First-principles data

## TaC in Fm3̄m, #225, N bound to the Ta vacancy, N with 5 Ta in its first shell, host C relaxed away from lattice positions, Ta vacancy formation included, NH₃ dissociating into dissolved N and free H₂, elemental Ta reference
r²SCAN+rVV10 on rescaled r²SCAN geometries results
remark: not checked against measurements
solution energy (without zero-point energy): 5.59 eV
solution energy (with zero-point energy from r2SCAN): 5.15 eV

## Si₃₆O₇₅H₆ model of amorphous SiO₂ with a 1:6 OH-to-Si ratio, one He atom, lowest-energy site in one cell, centered 2.98 Å from the nearest atom of the pristine glass, shortest contact He–O 2.98 Å
r²SCAN+rVV10 results
remark: not checked against measurements; the glass is a bond-switching model
solution energy (from the free gas, negative if bound): -0.04 eV
zero-point correction to the solution energy: 0.01 eV

## Al₃Sc in Pm3̄m, #221, Sc-site Mn (Mn_Sc), rich limits from the elemental reference phases or the onset of spontaneous vacancy formation, neglecting secondary compound phases
optB86b-vdW on r²SCAN geometries results
remark: not checked against measurements
solution energy (Al-rich, Mn from bulk Mn): 0.17 eV
solution energy (Sc-rich, Mn from bulk Mn): 2.09 eV

## NiAl in Pm3̄m, #221, Ni-site Na (Na_Ni)
RPBE on r²SCAN geometries results
remark: not checked against measurements
solution energy (against bulk Na and bulk Ni): 3.29 eV

## Ni2Si in Pnma, H trapped at a vacancy of Ni, the lowest of the inequivalent Ni sites, H next to 2 Ni and 1 Si, including the vacancy's formation, H taken from H2 gas, removed Ni referred to the pure element
r2SCAN meta-GGA results
remark: not checked against measurements
solution energy (without zero-point energy): 1.79 eV
solution energy (with zero-point energy): 1.83 eV

## isolated Sn atom dissolved in a-SiOₓ of composition x = 1.5, charge state +1, E_F at midgap, averaged over the lowest-energy site of each cell
DD-PBE0 on r²SCAN geometries results
remark: not checked against measurements; the glass is a bond-switching model
solution energy (against a free Sn atom): -0.20 eV

## amorphous HfO₂ with one added Rh atom, charge state -1, E_F at midgap, averaged over the lowest-energy site of each cell
DD-PBE0 on r²SCAN geometries results
remark: not checked against measurements; a learned potential made the glass; the glass settled further in some cells
solution energy (against a free Rh atom): -1.35 eV

## Si₄₀O₄₀N₁₈C₁₀H₁₄ model of amorphous SiOCN with 11 at.% hydrogen, one NO molecule, lowest-energy site in one cell, centered 2.69 Å from the nearest atom of the pristine glass, shortest contact N–H 2.44 Å
r²SCAN+rVV10 results
remark: not checked against measurements; the glass is a bond-switching model; the search can miss sites where the gas takes an electron or reacts
solution energy (from the free gas, negative if bound): -0.38 eV
zero-point correction to the solution energy: 0.02 eV

## OsAl in Pm3̄m, #221, N interstitial (Nᵢ), most favorable position, N surrounded by 2 Al and 4 Os atoms, supplied by NH₃ decomposition with H₂ evolution
r²SCAN+rVV10 on rescaled r²SCAN geometries results
remark: not checked against measurements
solution energy (without zero-point energy): 1.89 eV
solution energy (with zero-point energy from r2SCAN): 1.48 eV

## an extra Mg atom in organosilicate glass (SiCOH) with one methyl group to three Si, charge +2, Fermi level at mid-gap, mean over cells' lowest sites
r2SCAN meta-GGA results
remark: not checked against measurements; the glass is a bond-switching model
solution energy (against bulk Mg): 0.48 eV
solution energy (against a free Mg atom): -1.23 eV

## NiSi in Pnma, #62, Ni-site Al (Al_Ni), rich limits from the elemental reference phases or the onset of spontaneous vacancy formation, neglecting secondary compound phases
r2SCAN meta-GGA results
remark: not checked against measurements
solution energy (Ni-rich, Al from bulk Al): 2.26 eV
solution energy (Si-rich, Al from bulk Al): 1.32 eV

## TaN in P6̄m2, #187, F bound to the N vacancy, 6 Ta and 8 N around F, counting N vacancy formation relative to pure N, F supplied by HF with loss of H₂
PBEsol on rescaled r²SCAN geometries results
remark: not checked against measurements
solution energy (without zero-point energy): 5.81 eV
solution energy (with zero-point energy from r2SCAN): 5.76 eV

## amorphous CaMgSi₂O₆ with one added Na atom, charge state +1, E_F at midgap, averaged over the lowest-energy site of each cell
HSE06 on r²SCAN geometries results
remark: not checked against measurements; a learned potential made the glass
solution energy (against a free Na atom): -2.98 eV

## glassy Nb₂O₅, one Ne atom, lowest-energy site in one cell, centered 2.88 Å from the nearest atom of the pristine glass, shortest contact Ne–O 2.89 Å
r²SCAN+rVV10 results
remark: not checked against measurements; a learned potential made the glass
solution energy (from the free gas, negative if bound): -0.15 eV
zero-point correction to the solution energy: 0.01 eV

## Mo in Im-3m, Ru on Mo's site
RPBE on r²SCAN geometries results
remark: not checked against measurements
solution energy (against bulk Ru): 0.59 eV

## Ta in Im3̄m, #229, F interstitial (Fᵢ), lowest-energy site, F coordinated by 6 Ta, F from HF with H₂ released
PBEsol on rescaled r²SCAN geometries results
remark: not checked against measurements
solution energy (without zero-point energy): 1.53 eV
solution energy (with zero-point energy from r2SCAN): 1.48 eV